Calculated properties

4H-SiC, substitutional magnesium on the silicon site, 4H polytype, charge -1, spin 1/2, on the quasi-cubic site of Si, about Cs symmetry, nucleus: C with 4 Si at 1.88 to 1.89 Å, 2.97 Å from the atom with the most spin, mean of 2 alike by DD-PBE0 on HSE06 geometries => isotropic ¹³C hyperfine coupling a 2.25 MHz, axial ¹³C hyperfine coupling b (A∥ = a + 2b) 1.69 MHz, net spin on the atom (in its Voronoi cell) 0.013 electrons
a-In–Ga–Zn–O with cation ratio In:Ga:Zn = 2:1:1, O atom (bonded to 2 In and 2 Zn at 1.95 to 2.17 Å), sample 6, generated by quenching, no defect introduced by LAK on r²SCAN geometries (remark: such values missed their lab check; a learned potential made the glass) => quadrupole coupling C_Q of ¹⁷O -1.89 MHz
amorphous Al₂O₃ with an amorphous HfO₂ overlayer, Hf atom (bonded to 6 O at 1.99 to 2.71 Å; 2.2 Å from the defect's centre; 0.7 Å into the amorphous HfO2 from the interface) at an O vacancy (charge +2; 0.3 Å into the amorphous Al2O3 from the interface) in a stack by PBEsol ΔSCF on HSE06 geometries (remark: atoms' shifts narrowly missed their lab check; one small model of the interface; includes a wider rearrangement of the stack; atoms move off their sites; the defect has rebonded away from its first site; the frozen core made Hf's shifts 21% too large in test molecules; not converged with the cell's size) => core-level Hf 4f binding-energy shift (relative to the same atom without the defect) 0.66 eV, initial-state part of the Hf 4f shift (relative to the same atom without the defect) 0.68 eV
the W2N (fcc metal with ordered N in half of its octahedral holes)(001) / fcc Cu(111) junction, listed from the bottom up, matched at 3:10 surface cells, strained by up to 1.1%, each crystal's close-packed rows turned from the last one's by 14° by PBEsol + SOC + Landauer transport (remark: the same calculation in r2SCAN missed its lab check on sharp joins of pure metals; an idealized interface; may not be converged) => specific resistance 2.97 fΩ m², mean electron reflection probability (incident from the lower W2N) 66.0 %, mean electron reflection probability (incident from the upper Cu) 78.2 %, Landauer conductance per area 0.2429 ×10¹⁵ S/m²
low-density amorphous structure of InGaZnO₄ at 5.24 grams per cubic centimetre, In atom (bonded to 5 O; 3.29 Å from the defect) at an O vacancy (charge +2; the missing O was bonded to 1 In, 1 Ga and 1 Zn; nearest metals In at 2.2 Å, Zn at 2.7 Å, Ga at 2.8 Å, Zn at 3.0 Å and Zn at 3.2 Å) by HSE06 on r²SCAN geometries (remark: such values missed their lab check, which had only other elements; a learned potential made the glass) => quadrupole coupling C_Q of ¹¹⁵In -199 MHz
a-In–Ga–Zn–O with cation ratio In:Ga:Zn = 2:1:3, Zn atom (bonded to 4 O; 3.66 Å from the defect) at an O vacancy holding one H (charge -1; as H on metal; the missing O was bonded to 1 In, 2 Ga and 1 Zn; nearest metals Ga at 1.3 Å, In at 1.7 Å, Zn at 2.7 Å, Ga at 3.1 Å and Zn at 3.3 Å) by r²SCAN (remark: not checked against measurements; a learned potential made the glass; metals trap two of the electrons, and in HSE06 such forms are almost never as stable as charge +1; without the cell's charged background, about 0.2 eV higher per unit of positive charge; with the core hole its sign may differ) => initial-state Zn 1s binding-energy shift (relative to its element's mean in the defect-free film) 0.11 eV, initial-state Zn 1s binding-energy shift (relative to the same atom without the defect) -0.08 eV
HfO₂ (space group Pca2₁), substitutional boron on the oxygen site, Wyckoff 4a site with 3 Hf + 1 O neighbours, mean distance 2.21 Å, chemical potentials set to the elemental phases by r²SCAN with HSE06 band edges (remark: an unsure finite-size correction; not checked against measurements) => formation energy with Fermi level in mid gap 6.41 eV, most stable charge with Fermi level in mid gap 5 e
ZrCp(NMe2)3 adsorbed on bare Cu(111), 0.67 intact molecules per nm² by vdW-DF2 (remark: the same calculation in r2SCAN+rVV10 missed its lab check) => adsorption energy (negative if bound) -0.72 eV
amorphous In-Zn-O with In:Zn = 1:3, Zn atom (bonded to 4 O; 3.34 Å from the defect) at an O vacancy (charge 0; the missing O was bonded to 2 In and 2 Zn; nearest metals Zn at 1.5 Å, In at 1.9 Å, In at 2.4 Å, Zn at 2.6 Å and Zn at 3.0 Å) by LAK on r²SCAN geometries (remark: such values missed their lab check; a learned potential made the glass; it may ionize in a larger cell; includes a lasting rearrangement of the glass) => quadrupole coupling C_Q of ⁶⁷Zn 22.0 MHz
reaction Ni(iPr-dad)* → Ni(CH3CH(CH3)NCHCHNC(CH3)CH3)* + H* on Ni/Si-terminated NiSi(111), iPr-dad: 1,4-diisopropyl-1,4-diazabutadiene by RPBE//rev-vdW-DF2 (remark: the barrier may be far too high, as the path may not begin at the reactant's lowest pose) => activation barrier from the adsorbed reactant 0.98 eV
wurtzite CoO(0001) with 5.7 bridging OH per nm² (a model of cobalt's native oxide) versus methylated amorphous SiO2 (a model of SiOCH), with 2.8 Si-CH3 and 1.4 OH per nm², initial uptake of bis(ethylcyclopentadienyl)ruthenium after the inhibitor butanethiol (100 Pa; a full layer wherever it stays), precursor partial pressure 10 Pa by transition-state theory on rev-vdW-DF2//r²SCAN+rVV10 (no better than guessing on published processes) (remark: this method missed its lab check on sticking probabilities; first steps on ideal surfaces, not a film's selectivity; one patch of a glass that a learned potential made; the slab may have a lower form; this approach missed its lab check on selectivity; this method nearly closes the oxide's gap; uptake on SiOCH may be too high; uptake on oxidised Co may be too low) => log10 of the uptake rate on oxidised Co over that on SiOCH (250 °C) -48.0, log10 of the uptake rate on oxidised Co over that on SiOCH (350 °C) -41.0
tetragonal (P42/nmc) phase of Hf₀.₅Zr₀.₅O₂ doped with Ga on 12.5% of cation sites, with 3.12% of the O sites vacant for charge compensation, +2% biaxial strain relative to the polar phase's (001) plane, lowest-energy orientation for this phase, one Hf₁₄Zr₁₄Ga₄O₆₂ SQS cell by r²SCAN+rVV10 (remark: this method missed its lab check; the tetragonal cell is distorted, and is tetragonal only on average) => mean static permittivity (at fixed strain) 27.0, static permittivity normal to the film (at fixed strain, with its fourfold axis in the film's plane) 28.7, lowest principal static permittivity (at fixed strain) 19.1, middle principal static permittivity (at fixed strain) 27.9, highest principal static permittivity (at fixed strain) 33.9